Computed values

DFT (PBE) run on Ga6AlAs7 (space group Cm), point defect Al_Ga[0] (site 1 of 6), supercell size: 42 atoms, reference: pure elements (remark: doubtful: it includes the strain energy of another functional's geometry) finished: formation energy = -0.27 eV
r2SCAN+rVV10 run on AlCl3 (space group C2/m), atomically thin sheet, 1-layer finished: computed band gap = 6.24 eV
DFT (PBE) run on ZnGeP2 (space group P-4m2), point defect Li_i[0], supercell size: 32 atoms, reference: pure elements (remark: doubtful: it includes the strain energy of another functional's geometry) finished: formation energy = 0.02 eV
DFT (PBEsol) run on Ag5CuSn2 (space group Pm), point defect Au_Ag (site 3 of 5), dopant: Au, 10% finished: lattice constant a = 5.058 Å, lattice constant b = 4.685 Å, lattice constant c = 5.907 Å, mean distance from the doped site to its 12 nearest neighbours = 2.923 Å, change in volume per atom = 0.028 %
HSE06@PBE run on CdHgZnS3 (space group P3m1), point defect Hg_Zn[0], (0001) biaxial strain ε = +2% (indexed on the ordered crystal's axes), 24 atoms per cell finished: computed widest gap near the Fermi level = 1.250 eV, computed gap between filled and empty levels = 1.250 eV
DFT (PBEsol) run on orthorhombic NiSi (space group Pnma), (001) facet, 8.3 Å thick finished: surface energy = 2.14 J/m2
HSE06@PBE run on ordered Zr0.5Hf0.5O2 (space group Pmmn), (010) facet, 7.1 Å thick finished: electron affinity = 1.61 eV
DFT (PBEsol) run on FeCoNi (space group I4mm), (110) facet, 8.7 Å thick finished: surface energy = 2.72 J/m2
DFT (PBEsol) run on ordered Mg0.5Zn0.5O (space group P3m1), (11-20) facet, 9.8 Å thick finished: electron affinity = 3.67 eV
DFT (r2SCAN) run on NbW2CrP2 (space group P4mm), (110) facet, 4.5 Å thick (remark: doubtful) finished: density of states within about 0.2 eV of the Fermi level = 0.541 states/eV per atom
DFT (PBE) run on NbGa3 (space group I4/mmm), (100) facet, 9.4 Å thick finished: work function = 4.22 eV
rev-vdW-DF2 run on Nb7MoN8 (space group Pmm2) finished: density of states within about 0.4 eV of the Fermi level = 0.217 states/eV per atom